First-principles data

Task: estimate the r2SCAN+rVV10 result for TlYHgS3 (Cmcm).
Answer: minimum Hg–S interatomic distance 2.37 Å, minimum Y–S interatomic distance 2.74 Å and minimum Tl–S interatomic distance 2.98 Å

Q: What does r2SCAN meta-GGA give for RhPt2Au (R-3m)?
A: The minimum Rh–Pt interatomic distance is 2.73 Å and the shortest Au–Au distance is 2.79 Å.

Q: What does r2SCAN meta-GGA give for LaPtZnGe2 (P4/nmm)?
A: The minimum Pt–Ge interatomic distance is 2.49 Å, the minimum Zn–Ge interatomic distance is 2.62 Å and the minimum La–Ge interatomic distance is 3.32 Å.

Task: estimate the r2SCAN meta-GGA result for TiV5W6 (Immm).
Answer: minimum V–W interatomic distance 2.65 Å and minimum Ti–W interatomic distance 2.69 Å

Task: estimate the r2SCAN meta-GGA result for Mg3Zr2NbN6 (C2/m).
Answer: minimum Nb–N interatomic distance 2.15 Å, minimum Zr–N interatomic distance 2.21 Å and minimum Mg–N interatomic distance 2.22 Å

Task: estimate the r2SCAN meta-GGA result for Ti4ZnSn (C2/m).
Answer: minimum Ti–Zn interatomic distance 2.75 Å, shortest Ti–Ti distance 2.76 Å and minimum Ti–Sn interatomic distance 2.88 Å

Task: estimate the r2SCAN+rVV10 result for Cs3PrNd2Te6 (C2/m).
Answer: minimum Nd–Te interatomic distance 3.19 Å, minimum Pr–Te interatomic distance 3.21 Å and minimum Cs–Te interatomic distance 3.78 Å

Q: What does r2SCAN+rVV10 give for AcSCl (P21/c)?
A: The minimum Ac–S interatomic distance is 2.94 Å and the minimum Ac–Cl interatomic distance is 3.04 Å.